DFT results

(101) surface of α-cristobalite SiO2 with 4.9 Q³ silanols/nm², band of the O-H stretch of weakly hydrogen-bonded OH bonded to Si (the higher in wavenumber of 2 such; 2 modes per cell) at the reacting site before the step O-H* + Hf(MeCp)2Me(OMe) → O-Hf(MeCp)2Me* + MeOH, in-plane cell area of 1.6 nm² by rev-vdW-DF2 (remark: such values missed their lab check in r2SCAN+rVV10) -> harmonic wavenumber (intensity-weighted mean) 3622 cm-1